ordered In0.25Al0.75As (P-43m), uniaxial [001] strain of +1.6%, laterally clamped by GFN1-xTB (tight binding) -> energy relative to the unstrained cell 1.469 meV/atom, uniaxial stress, positive in tension 1.298 GPa
orthorhombic OsB2 (Pmmn), +2% biaxial strain in the (001) plane, other dimensions held by PET-OMat-S (machine-learned potential) -> energy relative to the unstrained cell 14.58 meV/atom, mean in-plane stress, positive in tension 11.93 GPa
anatase-type ZrO2 (I41/amd), +2.4% equibiaxial strain in (110), other strain components zero by r²SCAN -> energy relative to the unstrained cell 18.43 meV/atom, mean in-plane stress, positive in tension 8.517 GPa
MgGeP2O8 (C2/m), -1% uniaxial strain along [001] by GGA-PBEsol -> energy relative to the unstrained cell 0.369 meV/atom, uniaxial stress, positive in tension -1.128 GPa
Ga3TeSe2 (Cm), -1% biaxial strain in the (001) plane by PET-OMAD-S+D3(BJ) (machine-learned potential) -> energy relative to the unstrained cell 1.215 meV/atom, mean in-plane stress, positive in tension -0.812 GPa
Cs3 Cu2 P2 Rb1 (Pm), -3.6% equibiaxial strain in (100), other strain components zero by GGA-PBEsol -> energy relative to the unstrained cell 11.52 meV/atom, mean in-plane stress, positive in tension -1.849 GPa
Pb5S2Se2Te (R3m), -2% uniaxial strain along [0001] by GGA-PBEsol -> energy relative to the unstrained cell 1.630 meV/atom, uniaxial stress, positive in tension -0.907 GPa
Al2 In1 N3 (P-3m1), +2% uniaxial deformation along [1-100] by rMS-RPBEl -> energy relative to the unstrained cell 3.965 meV/atom, uniaxial stress, positive in tension 6.546 GPa
Cd4 Se1 Te5 Zn2 (P3m1), biaxially strained by +1.5% in the (0001) plane by Stillinger-Weber (force field) -> energy relative to the unstrained cell 4.028 meV/atom, mean in-plane stress, positive in tension 1.373 GPa
ilmenite-type ZnTiO3 (R-3), +1.5% uniaxial strain along [0001] by MS-B86bl -> energy relative to the unstrained cell 1.802 meV/atom, uniaxial stress, positive in tension 3.331 GPa
FrInO2 (I-42d), +2% uniaxial strain along [100] by PET-MAD-S 1.6 (machine-learned potential) -> energy relative to the unstrained cell 1.775 meV/atom, uniaxial stress, positive in tension 1.297 GPa
stannite-type Cu2HgSnTe4, biaxially strained by +2.25% in the (001) plane by GGA-PBEsol -> energy relative to the unstrained cell 4.822 meV/atom, mean in-plane stress, positive in tension 1.149 GPa